DFT results

HSE06 run on 4H-carborundum, Sc_Si-Mg_Si, 4H polytype, charge +1, spin 2, on the hexagonal site of Si and the quasi-cubic site of Si, about Cs symmetry, nucleus: Si with 4 C at 1.86 to 1.89 Å, 5.98 Å from the atom with the most spin, mean of 2 alike (remark: the ground state is unsure; the isotropic part lacks core polarization) finished: ²⁹Si A-tensor principal component of least magnitude = 7.02 MHz, middle principal silicon-29 HFC value by magnitude = 8.24 MHz, ²⁹Si A-tensor eigenvalue of greatest magnitude = 8.57 MHz